First-principles data

Co-site W at the Σ11 symmetric tilt grain boundary with (113) boundary plane and [1-10] tilt axis in fluorite CoSi2 (Γ = 1/0.94 atoms/nm²) was studied in DFT-PBEsol (remark: not checked against measurements), where its segregation energy from a substitutional site in bulk CoSi2 (negative if bound) (most stable site) equals -1.72 eV.